Calculated properties

hydroxyl-terminated α-Al<sub>2</sub>O<sub>3</sub>(0001), 15.3 bridging OH per nm², reaction O-SiMe3* + Al2Me6 → O-Al2Me5* + SiMe4 (inhibitor's displacement; following O-H* + SiMe3(NMe2) → O-SiMe3* + HNMe2; the grafted Si is bonded to one O of the surface), 1.37 nm² surface cell
functional: r2SCAN+rVV10
remark: not checked against measurements; other bonds change too
E<sub>rxn</sub> (separated products vs. separated reactants): -0.63 eV
E(adsorbed products) − E(separated reactants), before desorption: -1.17 eV
desorption energy of the gaseous product: 0.55 eV